Compound & Symmetry & Case & Theory & Remark & Volume [Å³ per atom] \\
\hline
HfFeGa5 & P4/mmm, No. 123 & [100] axis strained uniaxially by -1.2% & HSE06 & - & 15.7 \\
TiFe3CoAu & R3m & - & r²SCAN+rVV10 & doubtful & 13.1 \\